DFT results

DFT-r2SCAN predicts that the dilute limit of Li doping in LiRu<sub>15</sub>B<sub>24</sub> in P3m1, #156 (remark: with the Li on B) has a solution energy E<sub>sol</sub> of the solute of 1.08 eV, an E<sub>sol</sub>(dopant) at the solubility limit of 1.45 eV, a ΔV per solute atom of 2.9 Å3 and a vacancy–solute binding energy E<sub>b</sub> of -0.38 eV.

DFT-r2SCAN gives a dilute Mo solute in Nb15MoB16 in Cmm2 a solution energy E<sub>sol</sub> of the solute of -0.31 eV, an E<sub>sol</sub>(dopant) at the solubility limit of 0.00 eV, a ΔV per solute atom of -2.5 Å3 and a vacancy–solute binding energy E<sub>b</sub> of 0.35 eV.

DFT-r2SCAN gives the dilute limit of Al doping in Co<sub>11</sub>Ga<sub>24</sub>Al in I4/mmm, #139 (remark: with the Al on Ga) a solution energy E<sub>sol</sub> of the solute of -0.51 eV, an E<sub>sol</sub>(dopant) at the solubility limit of 0.32 eV, a ΔV per solute atom of -0.1 Å3 and a vacancy–solute binding energy E<sub>b</sub> of -0.12 eV.

DFT-r2SCAN gives a dilute Ni solute in W15NiRu48 in Fmm2 (remark: with the Ni on Ru) a solution energy E<sub>sol</sub> of the solute of -0.12 eV, an E<sub>sol</sub>(dopant) at the solubility limit of -0.03 eV, a ΔV per solute atom of -2.8 Å3 and a vacancy–solute binding energy E<sub>b</sub> of 0.01 eV.

DFT-r2SCAN predicts that the dilute limit of Sc doping in ScZr<sub>15</sub>Si<sub>16</sub> in Cm, #8 has a solution energy E<sub>sol</sub> of the solute of -1.68 eV, an E<sub>sol</sub>(dopant) at the solubility limit of 0.05 eV, a ΔV per solute atom of 0.3 Å3 and a vacancy–solute binding energy E<sub>b</sub> of 0.02 eV.

DFT-r2SCAN predicts that the dilute limit of Pt doping in Ti<sub>15</sub>PtSi<sub>16</sub> in Cm, #8 (remark: with the Pt on Si) has a solution energy E<sub>sol</sub> of the solute of -0.20 eV, an E<sub>sol</sub>(dopant) at the solubility limit of 1.41 eV, a ΔV per solute atom of 7.2 Å3 and a vacancy–solute binding energy E<sub>b</sub> of 0.44 eV.

DFT-r2SCAN gives the dilute limit of Al doping in Pt<sub>11</sub>AlGe<sub>24</sub> in P2/m, #10 (remark: with the Al on Ge) a solution energy E<sub>sol</sub> of the solute of -0.24 eV, an E<sub>sol</sub>(dopant) at the solubility limit of 0.96 eV, a ΔV per solute atom of 0.8 Å3 and a vacancy–solute binding energy E<sub>b</sub> of 0.35 eV.

DFT-r2SCAN predicts that the dilute limit of W doping in V<sub>47</sub>WN<sub>24</sub> in Cm, #8 has a solution energy E<sub>sol</sub> of the solute of 0.85 eV, an E<sub>sol</sub>(dopant) at the solubility limit of 0.85 eV, a ΔV per solute atom of 3.2 Å3 and a vacancy–solute binding energy E<sub>b</sub> of 0.54 eV.

DFT-r2SCAN gives a dilute Ge solute in Ni7GeSi16 in Fm-3m (remark: with the Ge on Si) a solution energy E<sub>sol</sub> of the solute of 0.44 eV, an E<sub>sol</sub>(dopant) at the solubility limit of 0.44 eV, a ΔV per solute atom of 3.5 Å3 and a vacancy–solute binding energy E<sub>b</sub> of 0.15 eV.

DFT-r2SCAN predicts that the dilute limit of Cd doping in Pd<sub>16</sub>CdSi<sub>15</sub> in Cm, #8 has a solution energy E<sub>sol</sub> of the solute of 0.22 eV, an E<sub>sol</sub>(dopant) at the solubility limit of 0.26 eV, a ΔV per solute atom of 6.2 Å3 and a vacancy–solute binding energy E<sub>b</sub> of -0.04 eV.

DFT-r2SCAN predicts that the dilute limit of Mn doping in W<sub>5</sub>MnB<sub>18</sub> in P3m1, #156 has a solution energy E<sub>sol</sub> of the solute of 0.21 eV, an E<sub>sol</sub>(dopant) at the solubility limit of 1.31 eV and a ΔV per solute atom of -2.4 Å3.

DFT-r2SCAN predicts that the dilute limit of Fe doping in Nb<sub>48</sub>FeSi<sub>15</sub> in P1, #1 has a solution energy E<sub>sol</sub> of the solute of 0.80 eV, an E<sub>sol</sub>(dopant) at the solubility limit of 0.86 eV, a ΔV per solute atom of -0.8 Å3 and a vacancy–solute binding energy E<sub>b</sub> of 0.10 eV.

DFT-r2SCAN gives the dilute limit of Sc doping in ScTi<sub>16</sub>Fe<sub>15</sub> in Fm-3m, #225 (remark: with the Sc on Ti) a solution energy E<sub>sol</sub> of the solute of 0.49 eV, an E<sub>sol</sub>(dopant) at the solubility limit of 0.57 eV, a ΔV per solute atom of 3.8 Å3 and a vacancy–solute binding energy E<sub>b</sub> of 0.05 eV.

DFT-r2SCAN predicts that the dilute limit of Ca doping in CaTi<sub>11</sub>B<sub>24</sub> in R-3m, #166 has a solution energy E<sub>sol</sub> of the solute of 0.79 eV, an E<sub>sol</sub>(dopant) at the solubility limit of 1.96 eV and a ΔV per solute atom of 8.0 Å3.

DFT-r2SCAN gives the dilute limit of V doping in VPd<sub>15</sub>B<sub>8</sub> in Cm, #8 a solution energy E<sub>sol</sub> of the solute of 0.56 eV, an E<sub>sol</sub>(dopant) at the solubility limit of 2.33 eV, a ΔV per solute atom of 0.7 Å3 and a vacancy–solute binding energy E<sub>b</sub> of 0.22 eV.

DFT-r2SCAN predicts that a dilute Ir solute in Ti15IrSi16 in Cm (remark: with the Ir on Si) has a solution energy E<sub>sol</sub> of the solute of 0.11 eV, an E<sub>sol</sub>(dopant) at the solubility limit of 1.74 eV, a ΔV per solute atom of 6.5 Å3 and a vacancy–solute binding energy E<sub>b</sub> of 0.50 eV.